Computed values

Q: What does r²SCAN+rVV10 give for ErBiCl6 (space group C2)?
A: The electron effective mass m* is 5.40 m0.

Q: What does r²SCAN+rVV10 give for C16H28Cl2F6P2Pd (space group P-1)?
A: The electron effective mass m* is 14.00 m0.